Simulation summary

Within r2SCAN+D3(BJ), Li2H6S3O (Cm) (remark: doubtful: the cell and its end members may not have kept one structure) is found to have a ΔH_mix relative to LiH3O2 (C2/m) and LiH3S2 (C2/m) of 57.63 meV atom⁻¹.
Within DFT-r2SCAN, Ag5AuCu2 (I4/mmm) is found to have an atomic volume of 15.9 Å3/atom.
TeSe2 (C2/m) (ε_[001] = +1%, uniaxial) was studied in HSE06+D3(BJ) (remark: doubtful: it relaxed to a cell whose proportions differ from the given one's by over 8%), where its atomic volume equals 25.7 Å3/atom.
Within SevenNet-0 (machine-learned potential), Ti5NbCN5 (P3m1) is found to have a GH of 128.4 GPa, a polycrystalline Young's modulus (Hill) of 334.4 GPa, an elastic stiffness c11 of 448.7 GPa, an elastic stiffness c12 of 183.3 GPa, an elastic stiffness c13 of 219.9 GPa and an elastic stiffness c33 of 389.0 GPa.
Within r2SCAN0+SOC, MgSnO3 (Pnma) is found to have a computed VBM–CBM gap of 5.48 eV. In experiments on MgSnO3 (phase not stated), the optical gap is 3.38 eV (film, direct allowed, spray-deposited from 1:1 Mg:Sn solution, annealed at 500 C, Tauc plot).
BeLi2SnS4 (I-4) was studied in PET-OMat-S (machine-learned potential), where its GH equals 21.07 GPa, its polycrystalline Young's modulus (Hill) equals 54.32 GPa, its elastic stiffness c11 equals 63.62 GPa, its elastic stiffness c12 equals 26.55 GPa, its elastic stiffness c13 equals 36.93 GPa and its elastic stiffness c33 equals 59.21 GPa.
Within DFT-r2SCAN, Cd4HgTe5 (R3m) (8 GPa) (remark: without LO-TO splitting) is found to have a highest Γ-point phonon frequency of 189 cm-1.
Within DFT-HSE06, LuInSe2 (R3m) (remark: doubtful: it includes the strain energy of another functional's geometry) is found to have an E_f of -1.40 eV atom⁻¹.
TaAs2 (P6422) was studied in DFT-HSE06, where its E_f equals -0.16 eV atom⁻¹.
Within DFT-r2SCAN, Ag3NbS4 (I-43m) is found to have a static εr of 26.3.
ScAl3N4 (Amm2) (10 GPa) was studied in ωB97X, where its computed minimum vertical band gap equals 9.512 eV.
Within OFR2, Ni4AuIn3 (P4/mmm) is found to have a near-Fermi-level density of states (DOS, window half-width ≈ 0.2 eV) of 0.536 states/eV per atom.
Within PET-OMat-S (machine-learned potential), HfTi2 (P6/mmm) is found to have an atomic volume of 19.0 Å3/atom.
Within DFT (LDA), Pt4NbW3 (I4/mmm) (remark: doubtful) is found to have a near-Fermi-level density of states (DOS, window half-width ≈ 0.2 eV) of 0.709 states/eV per atom.
Within r2SCAN-L, Hf4Al (I4/m) is found to have an E_f of -0.12 eV atom⁻¹.
AgCu2Ga (P4/mmm) was studied in DFT-r2SCAN (remark: doubtful: differences from other cells or methods may come from unequal k-meshes, smearings or other settings; without LO-TO splitting), where its highest Γ-point phonon frequency equals 207 cm-1.